Calculated properties

At the HISS level, N on O's site near the interface of amorphous Al2O3 on amorphous InGa3Zn2O8 (2.5 Å into the amorphous InGa3Zn2O8 from interface 1, at a site bonded to 2 Ga + 2 Zn) (remark: one site in one model; a metastable level in HSE06; the glass itself may hold the carrier; includes a wider rearrangement of the stack; not converged with the cell's size; an unsure charge correction; the same calculation in HSE06 missed its lab check) shows a (+5/+4) charge transition level above the a-InGa3Zn2O8 VBM of 3.04 eV, a (+4/+3) charge transition level above the a-InGa3Zn2O8 VBM of 3.19 eV and a (+2/+1) charge transition level above the a-InGa3Zn2O8 VBM of 2.97 eV.
At the TASK level, Zn on Hf's site near the interface of amorphous HfO2 on amorphous InGa3Zn2O8 (1.3 Å into the amorphous HfO2 from interface 2, at a site bonded to 6 O) (remark: one site in one model; involves a charge at which the stack's own anions bond to each other; not converged with the cell's size; the same calculation in HSE06 missed its lab check) shows a (+2/-2) charge transition level above the a-InGa3Zn2O8 VBM of 0.35 eV.